{"formula": "ordered Sc0.5In0.5N", "sg": "Pmma", "xc": "PBEsol", "atomic volume [Å^3/atom]": 14}
{"formula": "AgZn2GaSe4", "sg": "I-42m", "case": "under uniaxial strain of +1.2% in the [110] direction", "xc": "Hartree-Fock", "remark": "without LO-TO splitting", "top zone-centre optical mode [cm⁻¹]": 250}